Relaxed structures from a DFT study of Zr(NEtMe)4 adsorbed on a free monolayer of h-BN

They can include metastable forms and reference structures, such as a clean host or a free molecule. Learned potentials proposed many of the starting structures, and made any amorphous part.

A slab (B25C12H32N29Zr), relaxed in r2SCAN+rVV10 with the first atom held:
99
Lattice="12.5026 0 0 -6.2513 10.8276 0 0 0 24" pbc="T T F"
B 0 1.444 5.028
N 1.249 0.722 4.995
N 3.75 0.723 5.045
N 11.252 0.723 5.047
B 2.5 1.443 5.027
N -0.001 2.888 5.045
N 2.5 2.888 5.04
B 1.25 3.61 5.043
N -1.251 5.054 5.048
N 1.249 5.054 5.046
B -2.502 5.776 5.05
B -0.001 5.776 5.037
N -2.502 7.219 5.037
N -0.001 7.22 5.024
N 2.499 7.219 5.045
B -3.751 7.941 5.05
B -1.253 7.942 5.032
B 1.249 7.941 5.034
B 3.749 7.941 5.048
N -3.753 9.385 5.045
N -1.252 9.385 5.037
N 1.249 9.385 5.041
N 3.75 9.385 5.042
N 6.25 9.385 5.035
B -5.001 10.108 5.023
B 5 10.107 5.039
N 6.25 0.723 5.074
N 8.751 0.723 5.072
B 4.999 1.444 5.068
B 7.5 1.444 5.081
B 10.001 1.444 5.067
N 5 2.888 5.075
N 7.5 2.888 5.089
N 10.001 2.888 5.074
B -1.251 3.61 5.058
B 3.75 3.61 5.063
B 6.25 3.61 5.085
B 8.751 3.61 5.078
N 3.75 5.054 5.069
N 6.25 5.054 5.084
N 8.751 5.054 5.064
B 2.499 5.775 5.054
B 5 5.775 5.074
B 7.501 5.775 5.071
N 5 7.22 5.062
N 7.501 7.219 5.06
B 6.251 7.941 5.053
B -2.502 10.107 5.05
B -0.003 10.107 5.05
B 2.499 10.107 5.052
H -1.134 6.64 7.505
H -0.085 8.788 7.504
H 1.622 1.86 7.557
H 4.781 8.871 7.592
H 7.239 8.813 7.694
H 4.033 1.927 7.828
H -3.627 6.444 7.782
H 0.82 0.34 7.896
H 6.582 7.272 8.226
C 1.453 1.113 8.348
H -2.764 5.007 8.346
C -2.93 6.07 8.536
C -1.619 6.831 8.475
C 6.67 8.336 8.513
C -0.517 8.949 8.501
C 5.274 8.953 8.562
H -0.638 10.032 8.624
N 2.725 0.526 8.744
N -1.781 8.257 8.668
C 3.779 1.518 8.82
H 5.324 10.008 8.84
H -0.227 2.252 9.122
H 4.693 1.086 9.241
H -0.923 6.428 9.233
H 0.232 8.617 9.238
H 4.647 8.439 9.293
C 0.683 1.77 9.492
H 3.513 2.369 9.464
H -3.407 6.174 9.513
Zr -3.274 9.428 9.507
N 7.433 8.467 9.74
H 1.284 2.532 9.991
H 0.394 1.023 10.235
H 6.697 6.7 10.631
C 6.866 7.763 10.868
H 5.904 8.18 11.192
H 0.146 10.403 11.274
H -1.042 8.19 11.368
N -2.506 9.653 11.397
H 7.551 7.814 11.716
H 2.185 0.18 11.773
C -1.352 9.022 12.008
C -0.163 9.958 12.222
C -3.158 10.628 12.252
H 3.723 0.673 12.474
H 0.686 9.41 12.636
H -0.404 10.766 12.913
H -1.64 8.583 12.977
H -3.457 10.181 13.212

A slab (B25C12H32N29Zr), relaxed in r2SCAN+rVV10 with the first atom held:
99
Lattice="12.5026 0 0 -6.2513 10.8276 0 0 0 24" pbc="T T F"
B 0 1.444 5.028
N 1.251 0.723 5.003
N 3.751 0.724 5.012
N 6.252 0.723 5.048
N 8.752 0.723 5.049
N 11.253 0.723 5.04
B 2.501 1.445 5.009
B 5.002 1.446 5.039
N 0 2.888 5.041
N 2.501 2.888 5.026
B 1.25 3.61 5.034
B 3.751 3.611 5.04
N -1.25 5.054 5.046
N 1.25 5.054 5.032
N 3.751 5.054 5.037
B -2.5 5.776 5.037
B 0 5.776 5.034
B 2.5 5.776 5.023
B 5.001 5.777 5.046
B 7.501 5.777 5.048
N -2.5 7.22 5.014
N 0 7.22 5.025
N 2.501 7.22 5.008
N 5.001 7.219 5.032
N 7.502 7.22 5.019
B -3.751 7.94 5.014
B -1.25 7.941 5.021
B 1.25 7.942 5.016
B 3.752 7.942 5.022
B 6.251 7.94 5.03
N -3.751 9.385 5.011
N -1.25 9.385 5.025
N 1.25 9.386 5.021
N 3.751 9.385 5.02
N 6.252 9.385 5.024
B -5.001 10.107 5.009
B -2.5 10.107 5.015
B 0 10.107 5.032
B 2.501 10.107 5.03
B 5.001 10.106 5.03
B 7.502 1.445 5.059
B 10.002 1.445 5.055
N 5.001 2.889 5.053
N 7.502 2.889 5.073
N 10.002 2.889 5.065
B -1.25 3.61 5.053
B 6.252 3.611 5.066
B 8.752 3.611 5.068
N 6.251 5.054 5.062
N 8.752 5.055 5.054
H 3.29 6.575 7.526
H -3.708 6.669 7.509
H 2.472 8.832 7.498
H 2.643 0.751 7.558
H -5.556 10.072 7.695
H -4.029 8.364 7.822
H 4.067 10.746 7.82
H 0.217 0.872 8.143
H 8.676 0.319 8.344
H 7.201 5.026 8.291
C -3.924 7.389 8.314
C 0.822 0.012 8.48
C 2.291 0.421 8.537
C 3.64 6.773 8.549
C 2.907 9.048 8.486
C 3.29 10.515 8.554
H 4.487 6.1 8.728
H -1.813 7.707 8.706
N 4.022 8.16 8.735
H -3.339 10.412 8.863
N 7.325 7.037 8.956
H 2.441 1.246 9.236
C 7.229 5.615 9.223
H 2.831 6.475 9.235
H 2.098 8.845 9.212
C -2.722 7.45 9.256
H 3.675 10.779 9.542
Zr 5.875 8.373 9.632
N -5.954 10.31 9.725
H 8.069 5.238 9.822
H 6.32 5.387 9.787
H -2.551 6.493 9.751
H -2.882 8.207 10.028
H -0.339 1.343 10.494
C 0.234 0.452 10.796
H 1.224 0.797 11.121
H 3.336 7.836 11.486
N 5.402 7.828 11.55
H 4.029 5.43 11.555
H 12.24 0.012 11.663
H 7.461 8.005 11.933
C 4.13 7.506 12.163
C 6.542 7.679 12.436
C 3.938 6.022 12.469
H 6.711 6.642 12.757
H 2.95 5.841 12.897
H 4.01 8.082 13.095
H 4.679 5.658 13.183
H 6.432 8.296 13.34

A slab (B25C12H32N29Zr), relaxed in r2SCAN+rVV10 with the first atom held:
99
Lattice="12.5026 0 0 -6.2513 10.8276 0 0 0 24" pbc="T T F"
B 0 1.444 5.028
N 3.752 0.721 5.042
N 6.253 0.721 5.005
N 8.753 0.721 5.009
N 11.253 0.721 5.036
B 2.502 1.443 5.046
B 5.003 1.442 5.028
B 7.503 1.443 5.012
B 10.002 1.444 5.018
N 0.001 2.886 4.999
N 2.501 2.887 5.043
N 5.002 2.886 5.036
N 7.503 2.887 5.021
N 10.003 2.887 5
B -1.251 3.609 4.991
B 1.251 3.608 5.024
B 3.752 3.608 5.049
B 6.252 3.608 5.033
B 8.754 3.608 5.012
N -1.25 5.052 4.98
N 1.251 5.052 5.031
N 6.252 5.052 5.047
N 8.753 5.052 5.014
B -2.499 5.774 5.006
B 0 5.773 5.011
B 7.503 5.774 5.043
N -2.5 7.218 5.028
N 0.001 7.217 5.025
B -1.25 7.939 5.029
B 1.251 7.939 5.031
N -1.249 9.383 5.034
N 1.251 9.383 5.012
B -2.5 10.105 5.047
B 0.001 10.105 5.013
B 2.502 10.106 5.023
N 1.251 0.722 5.051
N 3.752 5.052 5.061
B 2.501 5.774 5.051
B 5.002 5.774 5.063
N 2.501 7.217 5.052
N 5.002 7.218 5.074
N 7.502 7.217 5.062
B -3.75 7.939 5.053
B 3.751 7.939 5.062
B 6.252 7.939 5.072
N -3.75 9.383 5.062
N 3.751 9.383 5.053
N 6.252 9.383 5.072
B -5 10.105 5.064
B 5.002 10.105 5.056
H -0.519 3.895 7.493
H 1.302 10.584 7.514
H 7.419 3.887 7.686
H -2.596 5.337 7.665
H 5.406 0.291 7.81
H 5.578 2.051 7.789
H -0.805 1.395 7.949
H 7.416 5.634 7.954
H -1.098 6.224 7.989
H 2.946 10.755 8.115
C 5.38 1.189 8.43
H 6.018 4.652 8.435
C 7.117 4.669 8.396
C -1.755 5.432 8.354
C 1.898 10.725 8.424
C -0.998 4.121 8.459
H 4.369 1.283 8.831
C 11.397 1.772 8.939
N 10.661 3.018 8.859
H 1.753 9.827 9.046
N 7.795 1.101 9.14
H -0.166 4.235 9.178
H -2.158 5.737 9.322
H 10.784 0.98 9.4
C 6.401 1.12 9.564
H -0.198 1.863 9.556
N 7.751 4.456 9.681
Zr 8.863 2.732 9.83
H 6.188 0.235 10.188
H 6.249 1.991 10.219
H 7.757 6.489 10.185
H 5.355 5.735 10.355
C 7.505 5.515 10.638
C 6.071 5.563 11.16
H -1.981 4.238 11.395
H 8.184 5.377 11.486
H 5.816 4.62 11.649
H 2.095 10.818 11.663
N 9.359 2.525 11.825
H 5.952 6.37 11.887
C 10.331 3.533 12.214
H 7.113 1.022 12.393
H -1.202 3.089 12.488
C 8.081 0.546 12.565
C 9.138 1.58 12.897
H 10.085 1.071 13.15
H 9.983 4.122 13.075
H 1.715 10.665 13.386
H 8.842 2.122 13.81

A slab (B25C12H32N29Zr), relaxed in r2SCAN+rVV10 with the first atom held:
99
Lattice="12.5026 0 0 -6.2513 10.8276 0 0 0 24" pbc="T T F"
B 0 1.444 5.028
N 1.251 0.722 5.034
N 3.753 0.722 5.034
N 6.253 0.722 5.002
N 8.753 0.721 4.983
N 11.253 0.721 5.018
B 2.502 1.444 5.034
B 5.003 1.444 5.025
B 7.504 1.443 4.999
B 10.003 1.443 5.015
N 0.001 2.887 5.008
N 2.502 2.887 5.023
N 5.003 2.887 5.028
N 7.503 2.887 5.006
N 10.003 2.888 5.015
B -1.248 3.608 5.004
B 1.251 3.608 5
B 3.752 3.609 5.02
B 6.253 3.609 5.015
B 8.754 3.608 4.998
N -1.249 5.053 4.975
N 1.252 5.053 4.971
N 3.752 5.053 5.004
N 6.253 5.053 5.008
N 8.753 5.053 4.98
B -2.498 5.774 4.972
B 0.001 5.774 4.972
B 2.502 5.774 4.981
B 5.002 5.774 5.001
B 7.503 5.774 4.991
N -2.499 7.219 4.974
N 0.001 7.218 4.974
N 2.502 7.218 4.969
N 5.003 7.218 4.987
N 7.503 7.218 4.989
B -3.749 7.941 4.989
B -1.248 7.94 4.983
B 1.252 7.94 4.967
B 3.752 7.94 4.967
B 6.253 7.94 4.994
N -3.749 9.384 5.013
N -1.249 9.384 5
N 1.252 9.383 4.962
N 3.753 9.383 4.95
N 6.253 9.384 5.004
B -5 10.106 5.021
B -2.499 10.106 5.018
B 0.002 10.106 4.988
B 2.502 10.106 4.961
B 5.003 10.106 4.99
H 3.722 10.136 7.449
H 0.526 4.273 7.495
H -3.636 6.733 7.512
H 1.416 10.768 7.463
H 9.207 4.302 7.681
H 7.003 2.339 7.797
H 1.008 1.934 7.857
H -1.088 4.843 7.865
H 7.555 4.704 8.12
C -0.215 4.349 8.306
C 7.761 0.424 8.449
H 5.757 1.213 8.353
C 6.772 1.57 8.539
C 8.602 4.8 8.461
C -3.525 6.28 8.499
C 3.791 10.55 8.464
H 11.084 0.031 8.611
N 9.132 0.835 8.661
C 0.565 2.138 8.846
N -0.585 3.015 8.751
H -2.493 6.41 8.83
H 0.66 6.213 9
H 8.33 6.827 9.186
H 3.59 9.726 9.168
H 1.238 10.472 9.183
H 0.29 1.176 9.289
C 0.346 5.247 9.407
H 6.795 2.039 9.525
Zr 10.05 2.482 9.514
H 1.364 2.553 9.478
N 8.798 4.093 9.712
H 1.212 4.792 9.892
H -0.414 5.431 10.171
H 6.895 4.531 10.511
C 7.959 4.552 10.795
H 8.192 5.577 11.11
H 5.335 10.101 11.252
H 9.2 0.056 11.363
N 10.384 1.752 11.402
H 8.09 3.902 11.662
H -1.055 3.523 11.781
C 9.967 0.501 12.004
C 4.846 10.319 12.204
C -1.27 2.561 12.259
H -0.301 2.093 12.478
H 4.455 9.383 12.611
H 5.603 10.69 12.897
H 9.489 0.698 12.977
H 10.741 2.777 13.219

The free adsorbate (C12H32N4Zr), relaxed in r2SCAN+rVV10:
49
C12H32N4Zr
Zr 0.13 -0.067 -0.067
C 3.288 0.386 2.599
C 2.163 -0.623 2.375
N 0.959 -0.052 1.808
C 0.207 0.786 2.724
H 3.575 0.849 1.653
H 2.989 1.177 3.288
H 4.168 -0.105 3.021
H 1.926 -1.118 3.331
H 2.521 -1.403 1.696
H -0.71 1.151 2.241
H -0.104 0.231 3.621
H 0.759 1.676 3.055
C -3.724 -0.489 -1.373
C -2.352 -1.15 -1.253
N -1.711 -0.985 0.038
C -2.353 -1.71 1.11
H -3.66 0.574 -1.134
H -4.439 -0.946 -0.688
H -4.119 -0.596 -2.385
H -2.447 -2.222 -1.501
H -1.689 -0.729 -2.028
H -3.364 -1.342 1.329
H -1.765 -1.618 2.025
H -2.441 -2.783 0.875
C -2.111 3.284 -0.693
C -1.144 2.44 -1.521
N -0.046 1.872 -0.761
C 0.961 2.847 -0.39
H -1.61 4.139 -0.238
H -2.546 2.68 0.107
H -2.923 3.667 -1.315
H -1.705 1.625 -1.99
H -0.745 3.049 -2.348
H 0.571 3.651 0.249
H 1.407 3.322 -1.278
H 1.771 2.365 0.166
C 0.778 -3.296 -0.435
C 1.701 -2.507 -1.346
N 1.495 -1.076 -1.256
C 2.409 -0.363 -2.128
H 1.008 -4.361 -0.484
H -0.268 -3.16 -0.717
H 0.887 -2.981 0.608
H 1.565 -2.848 -2.387
H 2.749 -2.742 -1.093
H 2.266 -0.637 -3.184
H 3.458 -0.581 -1.877
H 2.261 0.717 -2.047
